First-principles data

## *HCOOH → *HCOO + *H on Mo(110) predosed with iodine to 5.3 atoms nm⁻², 1.12 nm² cell
rev-vdW-DF2 results
remark: this method missed its lab check on clean surfaces' barriers; the layer rearranges into a higher form than its reference, and a lower one may exist; any barrier to entering the layer is left out
Ea,app (from the gas-phase reactant): -0.54 eV

## reaction Ru(tmm)(CO)3* → Ru(tmm)(CO)2* + CO* on Ru(10-15) precovered with 8.9 CO per nm², 1.69 nm² cell, tmm: trimethylenemethane
r²SCAN+rVV10//rev-vdW-DF2 results
remark: the same calculation in rev-vdW-DF2 missed its lab check on clean surfaces' barriers
Ea,app (from the gas-phase reactant): -3.53 eV

## Ir(acac)3(ads) → Ir(CH3C(O)CC(CH3)O)(acac)2(ads) + H(ads) on CH3-precovered Ir(111) (3.7 CH3/nm²), 1.61 nm² cell, acac: acetylacetonate
r²SCAN+rVV10//rev-vdW-DF2 results
remark: the same calculation in rev-vdW-DF2 missed its lab check on clean surfaces' barriers; any barrier to entering the layer is left out
Ea,app (from the gas-phase reactant): -1.95 eV

## CH3OH(ads) → CH3O(ads) + H(ads) on MeCp-covered Rh(111) (1.9 MeCp/nm²), 1.57 nm² cell
rev-vdW-DF2 results
remark: this method missed its lab check on clean surfaces' barriers; any barrier to entering the layer is left out
Ea,app (from the gas-phase reactant): 0.09 eV